| compound | symmetry | theory | remark | result |
|---|---|---|---|---|
| Cs2In2Bi2O | C2/m | r²SCAN | - | r²SCAN energy gap without spin-orbit interaction 0.63 eV |
| V4O5F7 | P1 | r2SCAN+U | - | B/G ratio 0.70; compressional wave velocity 5.33 km/s; transverse acoustic velocity 3.73 km/s; average elastic wave velocity v_m 4.05 km/s; T_D 522 K; minimum lattice thermal conductivity κ_min 1.3 W m-1 K-1 |
| Sc2AuC | P63/mmc | r²SCAN | - | logarithmic volume derivative of the magnetic moment 3.64; incompressibility K 111 GPa |
| Sr4CuSn8 | Pmm2 | r²SCAN | - | copper 3d occupation number per atom 9.8; centre of gravity of the occupied Cu 3d states with respect to the Fermi energy -3.16 eV; tin 5s occupation number per atom 1.6; centre of gravity of the occupied Sn 5s states with respect to the Fermi energy -6.97 eV; tin 5p occupation number per atom 3.1; centre of gravity of the occupied Sn 5p states with respect to the Fermi energy -2.02 eV |
| BaAg3In3 | Pmmn | r²SCAN | - | reflectivity (450 nm) 61 %; reflectivity (550 nm) 60 %; reflectivity (633 nm) 63 %; reflectivity (650 nm) 65 % |
| LiBa3PtO6 | R-3c | r²SCAN | - | magnetic moment per atom 0.09 μB per atom |
| SrSbAs | Cmm2 | r2SCAN+rVV10 | - | antimony 5s occupation number per atom 1.8; centre of gravity of the occupied Sb 5s states with respect to the Fermi energy -8.92 eV; antimony 5p occupation number per atom 3.7; centre of gravity of the occupied Sb 5p states with respect to the Fermi energy -2.34 eV; arsenic 4s occupation number per atom 1.8; centre of gravity of the occupied As 4s states with respect to the Fermi energy -10.77 eV |
| CsHfSe2F | P2_1/m | r2SCAN+rVV10 | - | b-axis electron effective mass 0.25 m0 |
| Ca3Mg2Ag7 | R-3m | r²SCAN | - | V_zz(Mg) -0.82 ×10²¹ V/m²; quadrupole asymmetry parameter for magnesium 0.00; magnitude of e²qQ/h at the Mg site 3.95 MHz; highest Mg NQR frequency 1.19 MHz |
| MgPd6Au | P4/mmm | r²SCAN | - | compression modulus 161 GPa |
| LiGaSe2 | Pna21 | r²SCAN | - | V_zz(Li) 0.03 ×10²¹ V/m²; quadrupole asymmetry parameter for lithium 0.46; magnitude of e²qQ/h at the Li site 0.029 MHz; highest Li NQR frequency 0.015 MHz; V_zz(Ga) -0.58 ×10²¹ V/m²; quadrupole asymmetry parameter for gallium 0.17 |
| Au2NiAl | P4mm | r²SCAN | - | gold 5d occupation number per atom 9.7; centre of gravity of the occupied Au 5d states with respect to the Fermi energy -4.90 eV; nickel 3d occupation number per atom 9.0; centre of gravity of the occupied Ni 3d states with respect to the Fermi energy -1.73 eV; aluminum 3p occupation number per atom 2.5; centre of gravity of the occupied Al 3p states with respect to the Fermi energy -4.75 eV |
| HfRuPtGa | I-4m2 | r²SCAN | - | gallium 4s occupation number per atom 1.1; centre of gravity of the occupied Ga 4s states with respect to the Fermi energy -7.46 eV; gallium 4p occupation number per atom 2.3; centre of gravity of the occupied Ga 4p states with respect to the Fermi energy -3.95 eV |
| Ba3Er2O5F2 | I4/mmm | HSE | 4f levels left out | theoretical smallest direct gap 5.21 eV |
| Fe15Ni | Pm-3m | r²SCAN | - | Drude plasma frequency 5.96 eV; rms electron group velocity at E_F 5.13 ×10⁵ m/s; ρ_0 × λ 9.29 ×10⁻¹⁶ Ω m²; degree of transport spin polarisation 53 % |
| Pd6SnTe2 | I4mm | r²SCAN | - | D(E_F) with spin-orbit interaction 0.40 per eV per atom |
| SrAl2SnS6 | C2/c | HSE | - | theoretical energy gap 1.69 eV |
| Sn3IrS8 | C2/m | r2SCAN+rVV10 | - | elastic stiffness constant C44 13.4 GPa; elastic stiffness constant C55 13.8 GPa; elastic stiffness constant C66 56.2 GPa; elastic stiffness constant C15 -4.8 GPa; elastic stiffness constant C25 5.5 GPa; elastic stiffness constant C35 -1.7 GPa |
| BaCr2Nb2O11 | C2 | r2SCAN+U | - | E_above_hull 96 meV/atom; mass density 4.06 g cm⁻³ |
| RuPdGaAl | Pmmm | r²SCAN | - | bulk resistivity times mean free path along the axis where the product is largest 17.3 ×10⁻¹⁶ Ω m² |
| Rb2PtS2 | Cmc2_1 | r2SCAN+rVV10 | - | theoretical energy gap 1.49 eV |
| SrCaZn | P4/nmm | r²SCAN | - | unscreened intraband plasma energy 3.98 eV; minimum unscreened ħω_p over polarizations 3.67 eV; lowest volume plasmon energy E_p 9.56 eV; negative of the ratio of the real to the imaginary part of the permittivity at 633 nm 1.5; α_s (opaque sample) 32 %; visible light transmission (VLT) through a 10 nm film 56 % |
| Ag2MgGeS4 | I-4 | r²SCAN | - | V_zz(Mg) -0.31 ×10²¹ V/m²; quadrupole asymmetry parameter for magnesium 0.00; magnitude of e²qQ/h at the Mg site 1.51 MHz; highest Mg NQR frequency 0.453 MHz; V_zz(Ge) -0.195 ×10²¹ V/m²; quadrupole asymmetry parameter for germanium 0.00 |
| chenite Pb4Cu(SO4)2(OH)6 | - | r²SCAN | - | elastic stiffness constant C24 0.6 GPa; elastic stiffness constant C25 3.1 GPa; elastic stiffness constant C26 -7.2 GPa; elastic stiffness constant C34 0.5 GPa; elastic stiffness constant C35 -0.5 GPa; elastic stiffness constant C36 -1.9 GPa |
| C10H8CdCl2N2 | C2/c | r2SCAN+rVV10 | - | E_above_hull 192 meV/atom; atomization energy per atom 4.94 eV atom⁻¹; mass density 2.16 g cm⁻³ |
| Sc5Zn24 | I-43m | r²SCAN | - | volume per atom 15.5 A^3/atom |
| Ta3Pd7Au2 | I4/mmm | r²SCAN | - | reflectivity (450 nm) 54 %; reflectivity (550 nm) 53 %; reflectivity (633 nm) 53 %; reflectivity (650 nm) 52 % |
| Mg3Hg2Se5 | I-4m2 | r2SCAN+rVV10 | - | compression modulus 52 GPa |
| Ti2PdBi | P-3m1 | r2SCAN+rVV10 | - | bulk resistivity times mean free path along the axis where the product is largest 28.3 ×10⁻¹⁶ Ω m² |
| La4CoBi | C2/c | r²SCAN | - | reflectivity (450 nm) 49 %; reflectivity (550 nm) 49 %; reflectivity (633 nm) 52 %; reflectivity (650 nm) 52 % |
| CsTl4Sb2 | Cmmm | r2SCAN+rVV10 | - | V_zz(Cs) 5.22 ×10²¹ V/m²; quadrupole asymmetry parameter for cesium 0.11; magnitude of e²qQ/h at the Cs site 0.433 MHz; highest Cs NQR frequency 0.093 MHz; V_zz(Sb) 24.4 ×10²¹ V/m²; quadrupole asymmetry parameter for antimony 0.17 |
| LaPdAl3 | Pnma | r²SCAN | - | electronic density of states at the Fermi level N(E_F) 0.37 per eV per atom |